Calculated properties

We ran PBEsol+DMFT on monoclinic Ag3CuBr4Cl4 (space group C2/m) and found that its largest long-lived d-shell local moment in the paramagnetic state is 0.000 μB, its largest equal-time local magnetic moment of any d shell is 0.106 μB and its quasiparticle mass enhancement is 1.000.
When tetragonal Ga2PtPdCa (space group I-4m2) is calculated with GGA-PBEsol, the mean atomic volume is 18 Å³/atom.
When MoIr4Al3 (space group P4/mmm) is calculated with GGA-PBEsol, the C33 is 357.5 GPa, the C44 is 110.4 GPa, the Voigt-Reuss-Hill Poisson ratio ν_VRH is 0.314, the isotropic aggregate V_P is 5.364 km s⁻¹, the v_t (polycrystal) is 2.795 km s⁻¹ and the θ_D from the mean sound velocity is 386.8 K.
We ran MACE-MPA-0 (machine-learned potential) on orthorhombic NiTiGe (space group Pnma) and found that its mean atomic volume is 14 Å³/atom.